Computed values

When Gd3Pt3Ga8 (space group Immm, orthorhombic) is calculated with PBE+U, the formation energy is -0.74 eV atom⁻¹. We ran r2SCAN on LiAg2Tl (space group I4/mmm, tetragonal) (remark: doubtful) and found that its mean Fermi speed is 11.24 10⁵ m/s. We ran PBEsol on stannite Cu2HgSiTe4 (-1.2% equibiaxial strain in (001)) (remark: without LO-TO splitting) and found that its highest optical phonon frequency at Γ is 355 cm-1. We ran PBE on GeSiO4 (space group I41md) (+1% uniaxial strain along [110]) and found that its hole effective mass (harmonic mean over directions) is 1.299 m₀.